First-principles data

We ran LDA on a neutral native Ba interstitial (Ba_i) in BaCrSeO6 (space group No. 5) (27-atom cell) and found that its total spin moment per cell is 7.929 μ_B and its maximum local spin moment is 2.456 μ_B.
We ran LDA+U on a neutral missing Rb atom (v_Rb) in rubidium chromium iodide RbCrI3 (space group No. 2) (30-atom cell) and found that its total spin moment per cell is 23 μ_B and its maximum local spin moment is 3.837 μ_B.